A nanosheet of Sb2 Si1 Te4 [R-3m, No. 166] (thickness 1 layer) was studied in r2SCAN+rVV10, where its formation energy equals 0.02 eV/atom.
Within r2SCAN+rVV10, the (0001) surface plane of Mo1 Pd3 Pt3 [P63/m, No. 176] (t_film = 6.7 Å) is found to have a density of states N(E) averaged over approximately EF ± 0.2 eV of 0.723 states/eV per atom.
Within PET-MAD-S 1.6 (machine-learned potential), Al1 Pb2 Ti5 [I4/mcm, No. 140] is found to have a volume per atom of 18.6 Å3/atom.
Within GGA-PBEsol, a niobium-on-vanadium substitution (Nb_V) in As1 N1 V2 [P63/mmc, No. 194] (site fraction 1/16) is found to have an energy of substitution of 0.23 eV.
Co3 Fe1 [Pm-3m, No. 221] was studied in PBEsol+DMFT, where its maximum dynamically screened moment of a d shell in the paramagnetic state equals 1.768 Bohr magnetons and its maximum instantaneous local moment of a d shell equals 2.358 Bohr magnetons.
Within PET-MAD-S 1.6 (machine-learned potential), the (010) surface plane of Ge4 Ir1 Rh1 [I41/amd, No. 141] (t_film = 8.3 Å) is found to have a surface energy γ of 1.05 J/m^2.
The (010) surface plane of Au1 Co1 K2 O4 [Amm2, No. 38] (t_film = 8.8 Å) was studied in HISS, where its conduction band minimum below the vacuum level equals 1.46 eV.
Within WC, the (0001) surface of TiW3 [R-3m] (3.7 Å film) is found to have a work function of 3.15 eV.
The (110) surface plane of Au2 Ni1 Zn3 [P4/mmm, No. 123] (t_film = 8.5 Å) was studied in r2SCAN+rVV10 (remark: doubtful), where its density of states N(E) averaged over approximately EF ± 0.2 eV equals 0.384 states/eV per atom.
A neutral Nb vacancy in NiNb2S6 [C2/m] (27-atom cell) was studied in r²SCAN, where its density of states N(E) averaged over approximately EF ± 0.4 eV equals 0.267 states/eV per atom.
Within LC-ωPBE, Au1 O3 Sc1 [Cmmm, No. 65] is found to have a calculated width of the largest electronic gap close to EF of 8.032 eV and a calculated HOMO-LUMO gap of 8.032 eV.
Within rev-vdW-DF2, a sheet of VTe2 [R3m] (1 layer) is found to have an ionization potential (IP) of 5.24 eV.
Within HSE, the (101) surface plane of Br4 Cl2 Mn1 Tl2 [I4/mmm, No. 139] (t_film = 11.4 Å) is found to have a conduction band minimum below the vacuum level of 6.01 eV.
Within DFT-LDA, Mo3 Se4 Te4 V1 [P3m1, No. 156] (remark: doubtful: the moment doesn't fit the electron count, so bands are partly filled on this k-mesh) is found to have a calculated HOMO-LUMO gap of 0.000 eV.
The (11-20) surface plane of ordered BaPd3Ga0.5Al0.5 [R-3, No. 148] (t_film = 6.6 Å) was studied in GGA-PBEsol, where its surface energy γ equals 1.13 J/m^2.
The (11-20) surface plane of Ag2 Mg1 Sr1 Zn2 [P-3m1, No. 164] (t_film = 9.0 Å) was studied in HSE, where its work function equals 3.54 eV.
S substituting for N (next to 3 Sc and 3 Ti) in Sc2Ti2N3 [P-1] (1 in 15) was studied in GGA-PBEsol, where its energy of substitution equals 1.84 eV.
The (100) surface plane of Hf1 Mg2 O4 [C2/m, No. 12] (t_film = 15.8 Å) was studied in HSE, where its calculated Eg (direct) equals 5.636 eV.
Within DFT-LDA, a neutral tellurium vacancy (VTe) in Cs2 I4 Te1 [I4/mmm, No. 139] (supercell of 28 atoms) is found to have a highest spin moment of any atom of 0.000 Bohr magnetons.
Within GGA-PBEsol, the (110) surface plane of Co1 Ga1 Hf1 Rh1 [F-43m, No. 216] (t_film = 6.5 Å) is found to have a mean nearest-neighbour (NN) spacing of 2.548 Å, a slab thickness between the outermost nuclei of 4.514 Å and a minimum distance between any two atoms of 2.459 Å.
Within SevenNet-0 (machine-learned potential), Ca2 Cs1 I1 O6 [R3, No. 146] is found to have a bulk elastic modulus of 67 GPa.
Within DFT-LDA, an oxygen-on-fluorine substitution (OF) (3-fold site) in Cd2 F5 K1 [Immm, No. 71] (site fraction 1/20) (remark: doubtful: it includes the strain energy of another functional's geometry) is found to have an energy of substitution of 3.91 eV.
A neutral In-on-Hf antisite (14-fold site) in Hf6PtIn2 [P-62m] (27-atom cell) was studied in HSE, where its density of states N(E) averaged over approximately EF ± 0.4 eV equals 0.572 states/eV per atom.
The (11-20) surface of Zr4SnC2Sb [P-6m2] (6.7 Å film) was studied in HSE, where its density of states N(E) averaged over approximately EF ± 0.2 eV equals 0.448 states/eV per atom.